Calculated properties

MnPrGe (P4/nmm) | N12 | net magnetic moment μ: 1.4 μB per atom
Zn3HgS3Se (P3m1), Au_Zn defect (site 6 of 6), 1 out of 18 | r2SCAN meta-GGA (remark: doubtful: the moment doesn't fit the electron count, so bands are partly filled on this k-mesh) | total spin magnetic moment of the cell: 0.619 μ_B | maximum local spin moment: 0.158 μ_B
Sn4Co (P4/nbm), (100) facet, thickness t = 12.4 Å | WC (remark: doubtful: it includes the strain energy of another functional's geometry) | surface energy: 0.9 J/m2
Bi2Sb2S3Te3, Zr substituting for Bi in a sheet, 1 in 4 | r2SCAN+rVV10 (remark: doubtful) | total spin magnetic moment of the cell: 0.333 μ_B | maximum local spin moment: 0.041 μ_B